one Ta atom on free-standing monolayer h-BN with a V_B + 3 O complex (single B vacancy, 3 rim atoms replaced by O) | RPBE on r²SCAN+rVV10 geometries (remark: the same calculation in r2SCAN+rVV10 missed its lab check) | E_ads at the most favorable site, referenced to the isolated atom, positive for binding 1.75 eV | E_TS (through-sheet penetration, free atom = 0) 0.29 eV | ΔE_min (ref. adatom on pristine sheet) -1.65 eV | energy relative to an adatom on the pristine sheet at the transition state for passing through 0.39 eV
gas-phase reaction Pb(NH2)2 → Pb(NH2) + NH2 | ωB97M(2)//PBE0-D3(BJ) (remark: not checked against measurements) | bond dissociation enthalpy, ΔH_298 259.6 kJ/mol
ZrB₂ (space group P6/mmm, no. 191), interstitial Cu atom (Cuᵢ) | PBEsol on r²SCAN geometries (remark: not checked against measurements; may not be converged with the cell's size; it pushes an atom of B off its site) | Cu defect formation energy (reference: elemental bulk Cu) 6.76 eV
wurtzite GaN (space group P63mc), Pt on Ga's site, net spin 2 μB at charge -1 and 1 μB at charge -2 | DD-r²SCAN (remark: such values missed their lab check) | FWHM at 0 K of the luminescence from hole capture by a centre of charge -2 0.34 eV
zinc-blende GaP, P-on-Ga antisite defect (P_Ga), defect with full tetrahedral symmetry, q = +2 | HSE06 at r²SCAN's lattice (remark: further local modes may be missing) | mean P–P distance (defect P to 4 neighbours, 64-site cell, 1 k-point) 2.245 Å
[Co(C₂O₄)₂(H₂O)₂]²⁻ in aqueous solution, octahedral, quartet, ligand bound by 4 carboxyl O; ligand, in any protonation state: oxalate | B3LYP-D4/C-PCM with no outer waters | bond distance d(O–H) for the H with the most positive atomic charge 0.971 Å | zero-point energy (ZPE) 263.0 kJ/mol | coordination number of Co 6
amorphous InGaZnO_x (In/Ga/Zn molar ratio 3/1/2), In atom (bonded to 5 O; 2.72 Å from the defect) at interstitial H (charge +1; as a hydroxyl; nearest metals In at 2.6 Å, In at 2.6 Å, In at 2.7 Å, Ga at 2.8 Å and Ga at 2.9 Å) | HSE06 on r²SCAN geometries (remark: such values missed their lab check, which had only other elements; a learned potential made the glass) | ¹¹⁵In quadrupolar coupling constant C_Q 227 MHz
the second transition state in the aqueous cleavage of the Si-N bond of Si(NH2)2(OH)-NH2 (a cluster model of silicon nitride) by water, 3 further explicit waters, in pure water, associative path; at this point: Si-N breaks | ωB97M-V/SMD//B3LYP-D4 | Wiberg bond index of the Si–N bond to the leaving group 0.21 | intrinsic atomic orbital (IAO) charge on the Si center 1.79 e | IAO-derived partial atomic charge on the N being displaced -0.82 e